Simulation summary

Crystal & Case & Functional & Remark & Second-lowest majority-spin W d conduction-band level, mean energy above the VBM [eV] & Lower band edge of the next-to-lowest majority-spin W d level inside the conduction band, above E_V [eV] & Upper band edge of the 2nd-lowest W d level (majority spin) in the CB above the VB edge [eV] & Tungsten (W) d level filling, second-lowest majority-spin level in the conduction band [%] & Fraction of the second-lowest majority-spin W d conduction-band state localized on W [%] \\
\hline
InGaZnO₄ (space group R3m) with 4% W substitution on the Zn sublattice (4.9×10²⁰ cm⁻³) & layered crystal, Ga and Zn never sharing a layer, neutral dopant supercell, cell not relaxed after doping (undoped r2SCAN lattice), 3m site, no spin-orbit & r²SCAN & not checked against measurements & 4.36 & 4.32 & 4.41 & 0.0 & 51 \\